DFT results

The band of the wag of SiH2 bonded to Cl and Ge (one mode per cell) at the reacting site before the step SiH2Cl* → SiH* + HCl(g) (at two bonded surface atoms (Ge-SiH2Cl and Ge-H)) on Si(110) covered with hydrogen except at the reacting site (supercell cross-section 1.3 nm²) was studied in rev-vdW-DF2, where its harmonic frequency equals 769 1/cm.
Within ωB97M-V//ωB97X-D3(BJ), the gas-phase dissociative electron attachment e⁻ + Ta(NtBu)F2 → Ta(NtBu)F + F⁻ (remark: not checked against measurements; spin-contaminated) is found to have a thermodynamic energy threshold E_thr at 0 K of 3.23 eV.
Within r2SCAN+rVV10, the band of the Al-N stretch of NH2 bonded to Al (mixed with the motion of the slab's own bonds; one mode per cell) at the reacting site after the step N-H* + MoO2Cl2 → N-MoO2Cl* + HCl on AlN(10-10) passivated with one NH2 group on every outermost Al and one H atom on every outermost N (supercell cross-section 0.9 nm²) (remark: not checked against measurements; the product may have lower forms) is found to have an IIR per cell (E ⊥ surface) of 9.7 km/mol.
the 180° domain wall on (110) in polar orthorhombic (Pca21) ZrO2 (with the tetragonal pattern kept and the polar layers in register) was studied in r2SCAN+rVV10, where its d_mean(Zr) inside a domain equals 2.160 Å, its lav(Zr), domain wall equals 2.188 Å and its avg. Zr bond length, DW migration TS equals 2.224 Å.
the reaction in which aqueous H2O2 retains its O–O bond while splitting the Ti–N bond of a Ti(OH)3-NHTi(OH)3 cluster mimicking an oxidized titanium nitride surface (microsolvated by 3 extra waters, 1 mol/L etchant, metal binds the entering ligand first) was studied in LC-ωPBE-D3(BJ)/SMD//B3LYP-D4 (remark: this method missed its lab check; includes the metal's uptake of water; the metal may hold too few waters; forms with a further bridge, which can be much lower, were left out), where its Gibbs free energy of the fourth transition state (Ti-N bond cleavage) relative to the separated reactants at 25 °C equals -6.5 kJ mol⁻¹ and its Gibbs free energy of the product complex relative to the separated reactants at 25 °C equals -66.2 kJ mol⁻¹.
Within r2SCAN+rVV10//rev-vdW-DF2, the elementary step SiC* -> C* + Si* on the Ir(211) surface (remark: not checked against measurements) is found to have a surface reaction energy ΔE, each adsorbate in its own cell of -0.96 eV.
the gas-phase electron-impact dissociative ionization CoCl(CO)3 + e⁻ → Cl⁺ + Co(CO)3 + 2e⁻ was studied in PBE0-D3(BJ)//ωB97X-D3(BJ) (remark: not checked against measurements; a ground state's spin is unsure), where its thermodynamic energy threshold E_thr at 0 K equals 16.44 eV.
Within r2SCAN-D4/SMD//B3LYP-D4, F⁻-induced Si-O bond rupture with NH4⁺ present in the Si(OSiH3)(OH)2-OSiH3 cluster model of SiO2 in aqueous media (associative reaction path, 1 M etchant as a preformed complex, 3 added explicit waters) (remark: this method missed its lab check; the change with temperature is unreliable) is found to have a decadic logarithm of the Eyring–Polanyi rate per bond in s⁻¹ at 80 °C with the pre-formed etchant complex at 1 mol dm⁻³ of 2.5.
Within transition-state theory with Eckart tunneling on ωB97M-V//ωB97X-D3(BJ), the gas-phase oxidative addition Rh(MeCp) + H2O → RhH(MeCp)(OH) (remark: this method missed its lab check on rates; needs a change of spin, so may be far slower; may be far slower at low pressure) is found to have a log10 of the singlet-channel high-pressure limiting rate coefficient in cm³ molecule⁻¹ s⁻¹ at 100 °C of -18.5, a log10 of the singlet-channel high-pressure limiting rate coefficient in cm³ molecule⁻¹ s⁻¹ at 200 °C of -17.6, a log10 of the singlet-channel high-pressure limiting rate coefficient in cm³ molecule⁻¹ s⁻¹ at 300 °C of -16.9 and a log10 of the singlet-channel high-pressure limiting rate coefficient in cm³ molecule⁻¹ s⁻¹ at 400 °C of -16.4.
Within transition-state theory on ωB97M-V//r2SCAN+rVV10, the reaction Ga(CH3)3(g) → Ga(CH3)2* + CH3* (dissociative adsorption) at two atoms of one trimer (bare As and bare As) on clean (111)B surface of GaAs with 2×2 reconstruction (periodic surface cell, 1.66 nm²) (remark: r2SCAN+rVV10 missed its lab check on barriers) is found to have a log10 of the reaction rate per free site in s⁻¹ from the gas at 1 Torr and 400 °C of -7.9, a log10 of the reaction rate per free site in s⁻¹ from the gas at 1 Torr and 550 °C of -6.4, a log10 of the reaction rate per free site in s⁻¹ from the gas at 1 Torr and 700 °C of -5.2, a lg(k/s⁻¹), adsorbed state → TS, at 400 °C of 0.5, a lg(k/s⁻¹), adsorbed state → TS, at 550 °C of 2.7 and a lg(k/s⁻¹), adsorbed state → TS, at 700 °C of 4.2.
N on O's site next to Si on Ga's site in InGaZnO4 (space group P2/m) (Ga and Zn ordered in rows, charge +1, spin 1/2, on the O site with 2 Ga and 2 Zn at a mean 2.03 Å, about C1 symmetry, nucleus: Zn with 3 O at 1.97 to 2.00 Å and 1 N at 2.04 Å, 2.04 Å from the atom with the most spin) was studied in HSE06 (remark: the isotropic part lacks core polarization), where its ⁶⁷Zn Fermi contact parameter a equals -20.1 MHz and its b(⁶⁷Zn) (hyperfine convention A∥ = a + 2b) equals -1.07 MHz.
Within r2SCAN+rVV10, wurtzite AlN with Li on 8.33% of the cation sites and Ti on 16.7% of the cation sites (stress-free, one quasi-random Al36Ti8Li4N48 cell) is found to have a mean Bader net atomic charge on aluminum of 2.50 e, a mean Bader net atomic charge on titanium of 2.04 e, a mean Bader net atomic charge on lithium of 0.87 e and a mean Bader net atomic charge on nitrogen of -2.29 e.